DFT results

- ZnSe:Ga (F-43m, N_Ga = 3.4×10²⁰ cm⁻³, 1.56% of Zn sites), periodic array of neutral dopants, at the undoped r2SCAN lattice, site symmetry -43m: r2SCAN (remark: not checked against measurements) mean NN distance dNN of Ga 2.498 Å, Ga offset from the regular lattice position 0.00 Å, average first-nearest-neighbor (1NN) distance at the host site prior to substitution 2.454 Å